Calculated properties

Compound	Space group	Functional	Conduction-band density-of-states effective mass [m0]	Conduction band effective density of states N_c at room temperature [per cm³]	Energy offset of the next same-spin conduction band [eV]	Effective mass of a hole (m*_h) [m0]	m*_DOS,h [m0]	Effective density of states for holes at room temperature [per cm³]
VCoBiO₅	P1̄	r²SCAN+U	7.1	4.7e+20	0.01	3.7	4.7	2.6e+20